Calculated properties

When the point defect Cl_S (site 3 of 3) in monoclinic Mo₄S₃Te₅ [No. 8] (1 of 6 replaced) is calculated with MACE-MPA-0 (machine-learned potential) (remark: doubtful: it includes the strain energy of another functional's geometry), the substitution energy is 0.30 eV.
When orthorhombic MgCdB₄H₁₆ [No. 35] is calculated with mBJ, the hole mass (harmonic mean over directions) is 2.689 m_e.
When the point defect Sn_P (site 4 of 5) in triclinic In₆P₅Sb [No. 1] (1 of 15 replaced) is calculated with DFT-PBEsol, the lattice constant a is 4.242 Å, the lattice constant b is 8.539 Å, the lattice constant c is 9.520 Å, the mean distance from the doped site to its 4 nearest neighbours is 2.730 Å and the change in volume per atom is 1.585 %.
We ran DFT (LDA) on an orthorhombic TiCr₂Si₆(001) slab [No. 21] (6.3 Å slab) (remark: doubtful) and found that its work function is 4.59 eV.
We ran DFT-PBE on a hexagonal Rb₃Bi(0001) slab [No. 194] (11.6 Å slab) and found that its surface energy is 0.15 J/m².
When rhombohedral Bi₂RuFeO₆ [No. 146] is calculated with DFT-PBEsol, the lattice constant a is 5.618 Å, the lattice constant c is 13.29 Å, the density is 9.200 g/cm³, the mean distance to the nearest neighbour is 2.069 Å and the mean distance from Bi to its 6 nearest neighbours is 2.385 Å.
When a trigonal CdZnTe₂(112̄0) slab [No. 156] (9.0 Å slab) is calculated with DFT-PBE, the surface energy is 0.16 J/m².
When a monoclinic InAl₃As₄(010) slab [No. 8] (8.2 Å slab) is calculated with DFT-r2SCAN, the electron affinity is 3.72 eV.
When an α-cristobalite SiO₂(001) slab (8.8 Å slab) is calculated with HSE06@PBE, the calculated band gap is 5.41 eV. As measured, bulk SiO2 (phase not stated) has a band gap of 9.0 eV (indirect).
When the (10-10) surface of WMoN2 [P-3m1] (9.8 Å film) is calculated with DFT-PBE, the density of states within about 0.2 eV of the Fermi level is 0.453 states/eV per atom.
We ran DFT (LDA) on a sheet of Bi2InSbTe6 [Cm] (2 layers) (remark: doubtful) and found that its ionization potential is 5.34 eV.
When a tetragonal CuSnAs₂(110) slab [No. 122] (8.2 Å slab) is calculated with DFT-r2SCAN, the density of states within about 0.2 eV of the Fermi level is 0.408 states/eV per atom.
When orthorhombic Zn₃SeS₂ [No. 44] is calculated with DFT-PBE, the energy of mixing from ZnSe and ZnS in the F-43m structure is 6.434 meV/atom.
We ran SevenNet-0 (machine-learned potential) on monoclinic Sc₃Ga₂N₅ [No. 12] and found that its lowest optical phonon at the zone centre (negative if imaginary) is 149.9 cm⁻¹.
When a trigonal InGaAsSb(112̄0) slab [No. 156] (8.7 Å slab) is calculated with DFT-PBEsol (remark: doubtful: it includes the strain energy of another functional's geometry), the surface energy is 0.49 J/m².
When a monoclinic GeSi₃(100) slab [No. 12] (19.0 Å film with H-terminated surfaces) is calculated with DFT-PBEsol, the ionization potential is 4.58 eV.
When the point defect N_O (site 3 of 3) in orthorhombic HfSn₃O₈ [No. 21] (4.17% N doping) is calculated with DFT (LDA) (remark: doubtful), the calculated widest gap near the Fermi level is 1.364 eV.
We ran DFT-PBE on the (101) surface of tetragonal YBa2Cu3O6 [P4/mmm] (7.4 Å film) and found that its density of states within about 0.2 eV of the Fermi level is 0.586 states/eV per atom.
When Zn substituting for In in InGa2PAs2 [P3m1] (1 in 4) is calculated with PBE+D3 (remark: doubtful: it includes the strain energy of another functional's geometry), the substitution energy is -0.04 eV.
We ran rSCAN on monoclinic SnGe₂O₆ [No. 5] and found that its mean electron mass is 0.49 electron masses.
We ran HSE06@PBE on a trigonal SiGe(112̄0) slab [No. 156] (3.9 Å film with H-terminated surfaces) and found that its ionization potential is 5.40 eV.
When a (001) film of SrLaI4 (about 9 Å thick, with Se for the outermost I) is calculated with DFT-PBE, the mean distance to the nearest neighbour is 3.154 Å, the height between the outermost atoms is 8.107 Å and the distance from a replaced site to the nearest atom of the rest of the film is 2.716 Å.
When a tetragonal WAs(110) slab [No. 109] (5.9 Å slab) is calculated with AM05, the density of states within about 0.2 eV of the Fermi level is 0.617 states/eV per atom.
We ran DFT-PBEsol on a monoclinic AlBNP(010) slab [No. 8] (7.7 Å slab) and found that its calculated smallest direct gap is 0.512 eV.
We ran optB88-vdW on triclinic CdHg₇Zn₂Te₁₀ [No. 1] (remark: doubtful: it includes the strain energy of another functional's geometry) and found that its energy of formation is -0.14 eV per atom.
We ran DFT-r2SCAN on the neutral point defect V_Ge (site 2 of 2) in 4H-Ge (supercell size: 32 atoms) and found that its calculated gap between filled and empty levels is 0.000 eV.
We ran DFT-PBE on the point defect Ru_Nb in tetragonal K₂TaNbO₆ [No. 123] (1 of 4 replaced) (remark: doubtful) and found that its largest spin moment on one atom is 1.376 μB.
We ran optB88-vdW on a neutral Ir vacancy in IrPt [R-3m] (32-atom cell) and found that its density of states within about 0.4 eV of the Fermi level is 1.276 states/eV per atom.
We ran DFT-PBEsol on the (100) surface of CuAlO2 [Pna21] (10.4 Å film) and found that its calculated band gap is 1.20 eV.
When monoclinic PdNi₃Si₄ [No. 6] is calculated with MACE-MPA-0 (machine-learned potential), the bulk modulus is 159 GPa.
When rhombohedral As₃P [No. 166] is calculated with PBE+D3(BJ), the bulk modulus is 57 GPa.
We ran rev-vdW-DF2 on a 2D form of rhombohedral GeBi₂Te₄ [No. 166] (layer number N = 1) and found that its electron affinity is 4.38 eV.